With HSE06 ΔSCF on r²SCAN+rVV10 geometries, we obtain for a C atom (in C5H7O2; bonded to O and 2 C; one of 2 alike) of reacted acetylacetone (enol) (split into C5H7O2 (on Zr) and H (on O)) on ZrO2(-111) (monoclinic, clean surface) (coverage = 0.75/nm2) (remark: its lab check passed, but had no case like this; other products may be lower) an EB(C 1s) (adsorbate-free surface E_vac = 0, calibrated to one experimental line) of 292.35 eV.

With r²SCAN ΔSCF on r²SCAN+rVV10 geometries, we obtain for a C atom (bonded to H, 2 C and Ru; C-C 1.41 to 1.43 Å, C-Ru 2.32 Å; one of 2 alike) of intact adsorbed Ru(EtCp)2 on pristine tungsten (110) substrate (coverage = 0.88/nm2) (remark: its lab check passed, but had no case like this; partly dissociated, with a bond stretched by over 18%) a C 1s core-level binding energy (CLBE, Fermi-level reference, aligned to one measured peak) of 284.58 eV.

With r²SCAN ΔSCF on r²SCAN+rVV10 geometries, we obtain for a C atom (in C5H10O2; bonded to 2 O and C, and to C of the surface) of reacted tBuCOOH (turned into C6H13O2 (with CH3 from the slab, on Si)) on amorphous SiO2 surface at a coverage of 4.1 Si-CH3 groups per nm² (coverage = 0.69/nm2) (remark: its lab check passed, but had no case like this; one small patch, and a learned potential made the glass; other products may be lower) an EB(C 1s) (adsorbate-free surface E_vac = 0, calibrated to one experimental line) of 292.78 eV.

Calculations on a C atom (bonded to H and 2 C, and to Ru of the surface; C-C 1.42 to 1.51 Å, C-surface Ru 2.17 Å) of intact adsorbed thiophene on Ru(0001)-p(2×2)-O (θ = 1/4, hcp sites) (coverage = 0.99/nm2) with r²SCAN ΔSCF on r²SCAN+rVV10 geometries (remark: its lab check passed, but had no case like this; partly dissociated, with a bond stretched by over 18%; a bond of the surface opens) yield a C 1s core-level binding energy (CLBE, Fermi-level reference, aligned to one measured peak) of 283.83 eV.

Calculations on a C atom (bonded to 3 H and O; one of 3 alike) of gaseous trimethoxy(phenyl)silane (SiPh(OMe)3) (free gas-phase molecule) with PBEsol ΔSCF on r²SCAN+rVV10 geometries yield a C 1s BE (vs. E_vac, one-point calibration to experiment) of 292.07 eV and a C 1s binding energy shift relative to C bonded to 4 H in gas-phase CH4 of 1.23 eV.

Calculations on a C atom (in C2H5; bonded to 2 H and C, and to 2 Mo of the surface) of reacted AlEt3 (split into C4H10Al (on O) and C2H5 (on Mo)) on half-monolayer (2×1) phase of O in triply coordinated sites on Mo(110) (coverage = 0.89/nm2) with RPBE ΔSCF on r²SCAN+rVV10 geometries (remark: its lab check passed, but had no case like this; other products may be lower) yield a C 1s core-level binding energy (CLBE, Fermi-level reference, aligned to one measured peak) of 283.62 eV.

Calculations on a C atom (in CH3; bonded to 3 H, and to N of the surface) of reacted CH2 (turned into CH3 (with H from the slab, on N)) on (0001) face of beta-Si3N4 bearing 6.0 NH2 and 6.0 NH species per square nanometre (coverage = 0.67/nm2) with HSE06 ΔSCF on r²SCAN+rVV10 geometries (remark: its lab check passed, but had no case like this; other products may be lower) yield an EB(C 1s) (adsorbate-free surface E_vac = 0, calibrated to one experimental line) of 289.86 eV.

Calculations on a C atom (bonded to 3 H and Si; one of 3 alike) of intact adsorbed SiHMe3 on amorphous HfO2 with 6.7 OH per nm² (coverage 0.84 per nm²) with PBEsol ΔSCF on r²SCAN+rVV10 geometries (remark: its lab check passed, but had no case like this; one small patch, and a learned potential made the glass) yield an EB(C 1s) (adsorbate-free surface E_vac = 0, calibrated to one experimental line) of 289.04 eV.

Calculations on a C atom (bonded to H, 2 C and Mo; one of 12 alike) of gaseous bis(benzene)molybdenum (Mo(C6H6)2) (free gas-phase molecule) with r²SCAN ΔSCF on r²SCAN+rVV10 geometries (remark: its lab check passed, but lacked some of these elements) yield a C 1s BE (vs. E_vac, one-point calibration to experiment) of 289.95 eV, a C 1s binding energy shift relative to C bonded to 4 H in gas-phase CH4 of -0.89 eV, an initial-state component of the C 1s binding energy shift with respect to C coordinated by 4 H atoms in gaseous CH4 of 0.98 eV and an electronic relaxation part of the carbon 1s XPS shift, referenced to C attached to 4 H in CH4 vapour of -1.87 eV.

With HSE06 ΔSCF on r²SCAN+rVV10 geometries, we obtain for a C atom (bonded to 2 H, and to 2 Si of the surface) of intact adsorbed CH2 on bare Si(100), with buckled dimers (p(2×2)) (coverage 0.85 per nm²) an EB(C 1s) (adsorbate-free surface E_vac = 0, calibrated to one experimental line) of 288.60 eV.

Calculations on a C atom (in C4FeO4; bonded to O and Fe, and to Cu of the surface; one of 2 alike) of reacted Fe(CO)5 (split into C4FeO4 (on Cu) and CO (on Cu)) on pristine copper (111) substrate (coverage = 1.14/nm2) with PBEsol ΔSCF on r²SCAN+rVV10 geometries (remark: its lab check passed, but had no case like this; other products may be lower) yield a C 1s core-level binding energy (CLBE, Fermi-level reference, aligned to one measured peak) of 285.91 eV.

Calculations on a C atom (bonded to 3 H and C; one of 4 alike) of intact adsorbed Zr(NEtMe)4 on hydroxylated alpha-phase Al2O3 (0001) with 15.3 × 10¹⁴ bridging OH groups per cm² (coverage = 0.73/nm2) with r²SCAN ΔSCF on r²SCAN+rVV10 geometries (remark: its lab check passed, but had no case like this) yield an EB(C 1s) (adsorbate-free surface E_vac = 0, calibrated to one experimental line) of 289.01 eV.